DFT results

With DFT-HSE06, we obtain for CsLiBeCl4 (space group I-4) a calculated band gap of 7.19 eV. Calculations on SrIn5Sn2 (space group I4/mmm) (wavelength: 532, thickness: 10) with DFT-PBEsol yield a least plasma energy over polarisations of 6.20 eV, a reflectance at 532 nm of 84 %, a plasmonic quality −ε1/ε2 at 532 nm of 1.96, a lightness L* of 93, a redness a* of 0.00 and a yellowness b* of 1. Calculations on CaB3C4N (space group P-6m2) with DFT-HSE06 yield a calculated band gap of 1.90 eV. With DFT-r2SCAN, we obtain for NaCa3SnSb (space group Pmn21) a density of 3.46 g/cm³, an energy above competing phases of 13 meV/atom and a cohesive energy of 3.04 eV/atom. With DFT-HSE06, we obtain for Tl2Sn2Te3 (space group R-3m) a calculated band gap of 0.32 eV. Calculations on RbNaZnTe2 (space group C2/c) with DFT-HSE06 yield a calculated band gap of 2.72 eV. With DFT-r2SCAN, we obtain for K3TlF4 (space group R3m) a calculated band gap of 4.03 eV. With rev-vdW-DF2, we obtain for IBrCl2 (space group P-1) a density of 3.63 g/cm³ and an energy above competing phases of 3 meV/atom. Calculations on ScFeAl5 (space group P4/mmm) with DFT-r2SCAN yield a density of 3.43 g/cm³, an energy above competing phases of 13 meV/atom, a cohesive energy of 4.18 eV/atom and a states at Fermi level of 0.30 per eV per atom. With DFT-HSE06, we obtain for Mn2SnS3 (space group P-3m1) a calculated band gap of 1.39 eV. With DFT-PBEsol, we obtain for ZnF3 (space group I4/mcm) a density of 3.79 g/cm³ and a states at Fermi level of 0.65 per eV per atom. With r2SCAN+rVV10, we obtain for LaAc2In (space group P4/mmm) an energy of formation of -0.30 eV per atom.